Hf$_{2}$ZrCN$_{2}$(0 1 0) (Immm) (d$_{slab}$ = 11.4 Å) was studied in DFT (r2SCAN), where its mean distance to the nearest neighbour equals 2.229 Å, its distance between the film's outermost nuclei equals 9.236 Å and its shortest distance between two atoms equals 2.146 Å.
Sr$_{2}$SiF$_{8}$(0 0 1) (C2/m) (d$_{slab}$ = 8.7 Å) was studied in hybrid DFT (HSE06), where its mean distance to the nearest neighbour equals 1.902 Å, its distance between the film's outermost nuclei equals 6.941 Å and its shortest distance between two atoms equals 1.661 Å.